First-principles data

* cubic IrSeBr [F-43m]: r2SCAN+rVV10 density 8.03 g/cm³, cohesive energy 4.25 eV/atom
* tetragonal ThRu2P2 [I4/mmm]: r2SCAN meta-GGA density 9.70 g/cm³, energy above competing phases 58 meV/atom, cohesive energy 6.14 eV/atom, states at Fermi level 0.49 per eV per atom
* monoclinic NO2Cl [P21]: r2SCAN+rVV10 density 1.97 g/cm³, energy above competing phases 31 meV/atom, cohesive energy 3.12 eV/atom
* LiZrNSe [Pmmn]: r2SCAN+rVV10 density 4.60 g/cm³
* monoclinic MoO3·2H2O [Cm]: r2SCAN meta-GGA density 2.71 g/cm³, energy above competing phases 10 meV/atom, cohesive energy 4.36 eV/atom; vs observed: H2MoO4(H2O) (P21/c): density = 3.1 g/cm³ (298 K)
* NbMoSi4 [P4/mmm]: r2SCAN+rVV10 density 6.00 g/cm³, energy above competing phases 62 meV/atom, cohesive energy 5.81 eV/atom, states at Fermi level 0.21 per eV per atom
* tetragonal Ba2TaNb4O9 [P4/mmm]: r2SCAN meta-GGA density 7.54 g/cm³, energy above competing phases -8 meV/atom, cohesive energy 6.80 eV/atom, states at Fermi level 0.14 per eV per atom
* hexagonal KLiO [P63/mmc]: r2SCAN+rVV10 density 2.55 g/cm³, energy above competing phases 78 meV/atom, cohesive energy 3.33 eV/atom
* inverse perovskite LiSrF3: r2SCAN+rVV10 density 4.60 g/cm³, energy above competing phases 28 meV/atom, cohesive energy 5.07 eV/atom
* orthorhombic CsCu2Se2 [Pmm2]: r2SCAN meta-GGA density 4.17 g/cm³, energy above competing phases 119 meV/atom, cohesive energy 3.25 eV/atom, states at Fermi level 0.27 per eV per atom
* CaTlIn [P63mc]: r2SCAN meta-GGA density 7.16 g/cm³, energy above competing phases 5 meV/atom, cohesive energy 2.67 eV/atom, states at Fermi level 0.16 per eV per atom
* orthorhombic Hg2BeI2Br4 [C222]: rev-vdW-DF2 density 5.32 g/cm³
* U2Ru3Ga [R-3m]: r2SCAN meta-GGA density 13.71 g/cm³, energy above competing phases 36 meV/atom, cohesive energy 5.83 eV/atom, states at Fermi level 1.22 per eV per atom
* triclinic InGa3Se6 [P1]: r2SCAN meta-GGA density 4.96 g/cm³, energy above competing phases 15 meV/atom, cohesive energy 3.30 eV/atom
* orthorhombic V3RhH [Ama2]: r2SCAN+rVV10 density 7.67 g/cm³, energy above competing phases 49 meV/atom, cohesive energy 4.87 eV/atom, states at Fermi level 0.79 per eV per atom
* tetragonal BaCdSbP [P4/nmm]: DFT (PBEsol) density 6.13 g/cm³, states at Fermi level 0.10 per eV per atom
* CaIn2Te4 [I-42m]: r2SCAN+rVV10 density 4.78 g/cm³, energy above competing phases 115 meV/atom, cohesive energy 3.23 eV/atom
* hexagonal LiSrP [P63/mmc]: r2SCAN meta-GGA density 3.13 g/cm³, energy above competing phases -69 meV/atom, cohesive energy 3.41 eV/atom
* monoclinic Ca(SCN)2 [C2/m]: r2SCAN+rVV10 density 2.09 g/cm³, energy above competing phases 239 meV/atom, cohesive energy 5.25 eV/atom
* PbTaS2 [P63/mmc]: r2SCAN+rVV10 density 8.71 g/cm³, energy above competing phases -31 meV/atom, cohesive energy 5.42 eV/atom, states at Fermi level 0.28 per eV per atom
* tetragonal LiLaSbAs [P4/nmm]: r2SCAN meta-GGA density 5.90 g/cm³, energy above competing phases 5 meV/atom, cohesive energy 3.89 eV/atom, states at Fermi level 0.06 per eV per atom
* HfTcN [P4/nmm]: r2SCAN meta-GGA density 12.73 g/cm³, energy above competing phases -43 meV/atom, cohesive energy 7.12 eV/atom, states at Fermi level 0.39 per eV per atom
* tetragonal TlPb2Bi [P4/mmm]: r2SCAN+rVV10 density 11.21 g/cm³, energy above competing phases 37 meV/atom, cohesive energy 2.75 eV/atom, states at Fermi level 0.48 per eV per atom
* cubic NaLiAgSn [F-43m]: r2SCAN meta-GGA density 5.33 g/cm³, cohesive energy 2.41 eV/atom, states at Fermi level 0.322 per eV per atom